Simulation summary

Q: What does HSE06+BSE give for C3H6N8 in P-1?
A: The Eb (lowest direct exciton) is 1.129 eV, the first bright exciton energy EX is 4.174 eV and the RI at 589 nm (incl. excitons) is 1.920.

Task: estimate the HSE06+BSE result for N (elemental nitrogen) in P-1 (+0.75% [010] uniaxial strain).
Answer: Eb (lowest direct exciton) 5.921 eV, first bright exciton energy EX 7.551 eV and RI at 589 nm (incl. excitons) 1.413
In experiments on unstrained N2 (solid), the refractive index is 1.22 (4 K).

Q: What does HSE06+BSE give for C3BrN in P21/m?
A: The Eb (lowest direct exciton) is 2.674 eV and the first bright exciton energy EX is 4.204 eV.

Q: What does G0W0+BSE give for CO₂ (carbon dioxide) in P4₂/mnm (at 4 GPa)?
A: The Eb (lowest direct exciton) is 4.497 eV and the RI at 589 nm (incl. excitons) is 1.534.
In experiments on CO2 (cubic) at ambient pressure, the refractive index is 1.4 (at 589 nm, solid CO2).